Crystal & Symmetry & System & Method & Result \\
\hline
Li3Ga(BO3)2 & P-1 & - & r2SCAN & strongest infrared line 1181 cm-1; strongest infrared line's intensity 1622 km/mol; total infrared intensity 7886 km/mol; highest polar longitudinal frequency 1477 cm-1 \\
trigonal Ge1 Ni1 O6 Te1 & P$\bar{3}$1c, #163 & at a temperature of 300 K & r2SCAN+U & frequency below which heat is carried (50%) 80 cm-1; frequency below which heat is carried (90%) 214 cm-1 \\